DFT results

- triclinic C24H23NO5S (P1): r2SCAN+rVV10 N 2p PDOS per atom integrated over occupied states 3.7, VBM-referenced center of mass of the occupied N 2p partial DOS -5.78 eV, S 3p PDOS per atom integrated over occupied states 3.7, VBM-referenced center of mass of the occupied S 3p partial DOS -3.66 eV
- rhombohedral SrRh3 intermetallic (R-3m): r2SCAN meta-GGA Rh 4d PDOS per atom integrated over occupied states 8.4, Rh 4d-band center vs. E_F (occupied states) -2.21 eV
- monoclinic thallium scandium chromium selenide Tl3Sc2CrSe6 (C2/m): r2SCAN+rVV10 Tl 6s PDOS per atom integrated over occupied states 1.8, VBM-referenced center of mass of the occupied Tl 6s partial DOS -5.52 eV, Tl 6p PDOS per atom integrated over occupied states 1.0, Sc 3d PDOS per atom integrated over occupied states 1.6, Cr 3d PDOS per atom integrated over occupied states 4.7, VBM-referenced center of mass of the occupied Cr 3d partial DOS -2.85 eV
- tetragonal yttrium palladium platinum silicide Y2Pd2Pt4Si (I4/mmm): r2SCAN meta-GGA Si 3p PDOS per atom integrated over occupied states 2.8, Si 3p-band center vs. E_F (occupied states) -5.12 eV
- monoclinic cesium lithium nickel fluoride Cs2Li2NiF6 (C2/m): r2SCAN+U Cs 5p PDOS per atom integrated over occupied states 5.9, VBM-referenced center of mass of the occupied Cs 5p partial DOS -5.20 eV, Ni 3d PDOS per atom integrated over occupied states 8.1, VBM-referenced center of mass of the occupied Ni 3d partial DOS -1.64 eV, F 2p PDOS per atom integrated over occupied states 5.8, VBM-referenced center of mass of the occupied F 2p partial DOS -1.94 eV
- trigonal B2 Cl8 Cs1 Rb1 (P-3): r2SCAN+rVV10 Cs 5p PDOS per atom integrated over occupied states 6.0, VBM-referenced center of mass of the occupied Cs 5p partial DOS -5.82 eV, Rb 4p PDOS per atom integrated over occupied states 6.0, VBM-referenced center of mass of the occupied Rb 4p partial DOS -8.58 eV, B 2p PDOS per atom integrated over occupied states 2.1, Cl 3p PDOS per atom integrated over occupied states 5.3
- La5CoAu2N (Cmc21): r2SCAN meta-GGA Au 5d PDOS per atom integrated over occupied states 9.6, Au 5d-band center vs. E_F (occupied states) -4.88 eV, N 2p PDOS per atom integrated over occupied states 3.8, N 2p-band center vs. E_F (occupied states) -3.18 eV
- triclinic CuC5N2H5I (P-1): r2SCAN+rVV10 Cu 3d PDOS per atom integrated over occupied states 9.8, VBM-referenced center of mass of the occupied Cu 3d partial DOS -1.30 eV, C 2p PDOS per atom integrated over occupied states 2.5, VBM-referenced center of mass of the occupied C 2p partial DOS -6.46 eV, N 2p PDOS per atom integrated over occupied states 3.4, VBM-referenced center of mass of the occupied N 2p partial DOS -5.36 eV
- tetragonal Nb2CuIn intermetallic (P4/mmm): r2SCAN meta-GGA In 5p PDOS per atom integrated over occupied states 2.4, In 5p-band center vs. E_F (occupied states) -2.83 eV
- orthorhombic Ba1 F22 Ru2 Xe5 (Fmmm): r2SCAN meta-GGA Ba 5p PDOS per atom integrated over occupied states 6.0, VBM-referenced center of mass of the occupied Ba 5p partial DOS -9.71 eV, Ru 4d PDOS per atom integrated over occupied states 5.2, VBM-referenced center of mass of the occupied Ru 4d partial DOS -4.24 eV, Xe 5p PDOS per atom integrated over occupied states 4.6, VBM-referenced center of mass of the occupied Xe 5p partial DOS -2.53 eV
- rhombohedral YPt4Ga2Al intermetallic (R-3m): r2SCAN meta-GGA Ga 4p PDOS per atom integrated over occupied states 2.3, Ga 4p-band center vs. E_F (occupied states) -3.98 eV, Al 3p PDOS per atom integrated over occupied states 2.1, Al 3p-band center vs. E_F (occupied states) -5.31 eV
- LaGaTe2 (R-3m): r2SCAN+rVV10 Te 5s PDOS per atom integrated over occupied states 1.7, VBM-referenced center of mass of the occupied Te 5s partial DOS -11.05 eV, Te 5p PDOS per atom integrated over occupied states 4.4, VBM-referenced center of mass of the occupied Te 5p partial DOS -2.58 eV
- rhombohedral strontium yttrium fluoride Sr13Y6F43 (R3): r2SCAN meta-GGA Y 4d PDOS per atom integrated over occupied states 1.0, VBM-referenced center of mass of the occupied Y 4d partial DOS -8.66 eV, F 2p PDOS per atom integrated over occupied states 5.7, VBM-referenced center of mass of the occupied F 2p partial DOS -7.97 eV
- triclinic C22H18 (P-1): r2SCAN+rVV10 C 2p PDOS per atom integrated over occupied states 3.1, VBM-referenced center of mass of the occupied C 2p partial DOS -5.34 eV, H 1s PDOS per atom integrated over occupied states 0.7, VBM-referenced center of mass of the occupied H 1s partial DOS -5.95 eV
- tetragonal scandium titanium sulfide ScTiS (P4/nmm): r2SCAN meta-GGA Sc 3d PDOS per atom integrated over occupied states 1.9, Sc 3d-band center vs. E_F (occupied states) -2.83 eV, Ti 3d PDOS per atom integrated over occupied states 2.9, Ti 3d-band center vs. E_F (occupied states) -1.09 eV, S 3p PDOS per atom integrated over occupied states 4.8, S 3p-band center vs. E_F (occupied states) -5.03 eV
- tetragonal CaMg2Al2 intermetallic (I4/mmm): r2SCAN meta-GGA Al 3p PDOS per atom integrated over occupied states 3.3, Al 3p-band center vs. E_F (occupied states) -1.80 eV
- rhombohedral cesium thallium bismuth iodide CsTl2BiI6 (R3): r2SCAN+rVV10 Cs 5p PDOS per atom integrated over occupied states 6.0, VBM-referenced center of mass of the occupied Cs 5p partial DOS -7.97 eV, Tl 6s PDOS per atom integrated over occupied states 2.0, VBM-referenced center of mass of the occupied Tl 6s partial DOS -4.05 eV, Tl 6p PDOS per atom integrated over occupied states 1.0, Bi 6s PDOS per atom integrated over occupied states 2.0
- rhombohedral potassium barium chromium oxide K2BaCr2O8 (R-3m): r2SCAN meta-GGA K 3p PDOS per atom integrated over occupied states 6.0, VBM-referenced center of mass of the occupied K 3p partial DOS -10.82 eV, Ba 5p PDOS per atom integrated over occupied states 5.9, VBM-referenced center of mass of the occupied Ba 5p partial DOS -9.90 eV, Cr 3d PDOS per atom integrated over occupied states 3.9, VBM-referenced center of mass of the occupied Cr 3d partial DOS -3.34 eV
- Y2PdAl6 (P-3m1): r2SCAN meta-GGA Y 4d PDOS per atom integrated over occupied states 2.3, Y 4d-band center vs. E_F (occupied states) -1.98 eV, Pd 4d PDOS per atom integrated over occupied states 9.3, Pd 4d-band center vs. E_F (occupied states) -3.87 eV, Al 3p PDOS per atom integrated over occupied states 2.2, Al 3p-band center vs. E_F (occupied states) -3.15 eV
- monoclinic niobium vanadium oxide NbVO4 (P21/c): r2SCAN+U Nb 4d PDOS per atom integrated over occupied states 2.4, VBM-referenced center of mass of the occupied Nb 4d partial DOS -5.60 eV, V 3d PDOS per atom integrated over occupied states 3.1, VBM-referenced center of mass of the occupied V 3d partial DOS -2.22 eV, O 2p PDOS per atom integrated over occupied states 4.9, VBM-referenced center of mass of the occupied O 2p partial DOS -4.18 eV
- triclinic (C4H10O2N)Cl·H2O (P1): r2SCAN+rVV10 C 2p PDOS per atom integrated over occupied states 2.7, VBM-referenced center of mass of the occupied C 2p partial DOS -4.49 eV, H 1s PDOS per atom integrated over occupied states 0.6, VBM-referenced center of mass of the occupied H 1s partial DOS -5.04 eV, O 2p PDOS per atom integrated over occupied states 4.6, VBM-referenced center of mass of the occupied O 2p partial DOS -3.26 eV
- monoclinic C10H6Cu3N16O4 (P21/c): r2SCAN+rVV10 Cu 3d PDOS per atom integrated over occupied states 9.3, VBM-referenced center of mass of the occupied Cu 3d partial DOS -2.47 eV, C 2p PDOS per atom integrated over occupied states 2.2, VBM-referenced center of mass of the occupied C 2p partial DOS -6.26 eV, O 2p PDOS per atom integrated over occupied states 4.7, VBM-referenced center of mass of the occupied O 2p partial DOS -4.42 eV
- tetragonal cobalt ruthenium sulfide CoRuS2 (P-4m2): r2SCAN+rVV10 Co 3d PDOS per atom integrated over occupied states 7.9, Co 3d-band center vs. E_F (occupied states) -2.29 eV, Ru 4d PDOS per atom integrated over occupied states 7.1, Ru 4d-band center vs. E_F (occupied states) -3.83 eV, S 3p PDOS per atom integrated over occupied states 4.3, S 3p-band center vs. E_F (occupied states) -5.68 eV
- tetragonal Ti2Ni2Ga intermetallic (P4/mbm): r2SCAN meta-GGA Ti 3d PDOS per atom integrated over occupied states 2.9, Ti 3d-band center vs. E_F (occupied states) -2.21 eV, Ni 3d PDOS per atom integrated over occupied states 8.8, Ni 3d-band center vs. E_F (occupied states) -2.56 eV, Ga 4s PDOS per atom integrated over occupied states 1.2, Ga 4s-band center vs. E_F (occupied states) -7.04 eV
- hexagonal scandium cobalt ruthenium phosphide ScCo3Ru3P4 (P-6m2): r2SCAN meta-GGA Sc 3d PDOS per atom integrated over occupied states 2.0, Sc 3d-band center vs. E_F (occupied states) -3.08 eV, Co 3d PDOS per atom integrated over occupied states 7.9, Co 3d-band center vs. E_F (occupied states) -2.21 eV, Ru 4d PDOS per atom integrated over occupied states 7.3, Ru 4d-band center vs. E_F (occupied states) -3.21 eV
- rhombohedral francium potassium silver antimonide FrK2Ag3Sb2 (R-3m): r2SCAN+rVV10 Sb 5p PDOS per atom integrated over occupied states 4.4, VBM-referenced center of mass of the occupied Sb 5p partial DOS -1.14 eV
- trigonal BaLaAu2Sn2 intermetallic (P-3m1): r2SCAN meta-GGA Au 5d PDOS per atom integrated over occupied states 9.6, Au 5d-band center vs. E_F (occupied states) -4.52 eV, Sn 5s PDOS per atom integrated over occupied states 1.5, Sn 5s-band center vs. E_F (occupied states) -7.18 eV, Sn 5p PDOS per atom integrated over occupied states 3.3, Sn 5p-band center vs. E_F (occupied states) -1.90 eV
- YPd15Sn4 (P4/mmm): r2SCAN meta-GGA Sn 5p PDOS per atom integrated over occupied states 2.4, Sn 5p-band center vs. E_F (occupied states) -4.31 eV
- orthorhombic Er2 F3 Li1 O8 S2 (Pbcn): r2SCAN meta-GGA Er 5d PDOS per atom integrated over occupied states 1.1, VBM-referenced center of mass of the occupied Er 5d partial DOS -4.21 eV, S 3p PDOS per atom integrated over occupied states 1.2, VBM-referenced center of mass of the occupied S 3p partial DOS -6.01 eV, O 2p PDOS per atom integrated over occupied states 4.9, VBM-referenced center of mass of the occupied O 2p partial DOS -2.59 eV
- orthorhombic VNiRuRh intermetallic (Pmmm): r2SCAN meta-GGA V 3d PDOS per atom integrated over occupied states 3.8, V 3d-band center vs. E_F (occupied states) -2.55 eV, Ni 3d PDOS per atom integrated over occupied states 8.7, Ni 3d-band center vs. E_F (occupied states) -2.27 eV, Ru 4d PDOS per atom integrated over occupied states 7.3, Ru 4d-band center vs. E_F (occupied states) -2.99 eV
- monoclinic strontium iridium carbide Sr3IrC4 (C2/m): r2SCAN meta-GGA Ir 5d PDOS per atom integrated over occupied states 8.3, Ir 5d-band center vs. E_F (occupied states) -2.61 eV, C 2p PDOS per atom integrated over occupied states 3.4, C 2p-band center vs. E_F (occupied states) -4.98 eV
- orthorhombic Br1 Te2 (Pnma): r2SCAN+rVV10 Te 5s PDOS per atom integrated over occupied states 1.9, VBM-referenced center of mass of the occupied Te 5s partial DOS -11.48 eV, Te 5p PDOS per atom integrated over occupied states 3.8, VBM-referenced center of mass of the occupied Te 5p partial DOS -3.33 eV, Br 4p PDOS per atom integrated over occupied states 5.4, VBM-referenced center of mass of the occupied Br 4p partial DOS -2.69 eV